With r2SCAN, we obtain for an hcp Ru bicrystal boundary of symmetric tilt type, GB plane (40-41), tilt axis [1-210] a min. Ru-Ru interatomic distance, d_min of 2.44 Å.